CaGa2(10-10) slab [No. 194], 11.7 Å thick film by PET-OMat-S (machine-learned potential) (remark: doubtful: the cells may differ in a second way, such as a distortion that only some of them made, so their differences needn't come from the stated change) => surface energy 0.98 J/m2
copper gallium sulfide(1 0 0) slab [No. 31], 3.8 Å thick film by r2SCAN+D3(BJ)-ATM => surface energy 0.46 J/m2
Ge2N2O(1 1 0) slab [No. 36], 14.8 Å thick film by DFT-r2SCAN => surface energy 1.51 J/m2
B2NP(11-20) slab [No. 160], 5.8 Å thick film by DFT (LDA) => surface energy 0.38 J/m2
MgAg2 [Immm], (001) surface, 8.8 Å film by DFT-r2SCAN (remark: doubtful: it includes the strain energy of another functional's geometry) => surface energy 1.14 J/m2
ZrNb(0 0 1) slab [No. 11], 17.0 Å thick film by SevenNet-l3i5 (machine-learned potential) => surface energy 1.54 J/m2
cesium strontium bromide(0 0 1) slab [No. 62], 8.1 Å thick film by WC (remark: doubtful: it includes the strain energy of another functional's geometry) => surface energy 0.25 J/m2
ordered LiTa0.5Nb0.5N2(0 1 0) slab [No. 12], 6.1 Å thick film by DFT (LDA) => surface energy 2.00 J/m2
4H-zinc sulfide(11-20) slab, 3.8 Å thick film by MACE-MPA-0 (machine-learned potential) => surface energy 0.31 J/m2
Fe2GeS2Se(0 1 0) slab [No. 7], 11.2 Å thick film by MACE-MPA-0 (machine-learned potential) => surface energy 0.93 J/m2
CsBSe3(0 0 1) slab [No. 14], 8.9 Å thick film by DFT-PBEsol => surface energy 0.27 J/m2
PtCuSn2 [P-3m1], (11-20) surface, 8.2 Å film by DFT-PBE (remark: doubtful: it includes the strain energy of another functional's geometry) => surface energy 1.06 J/m2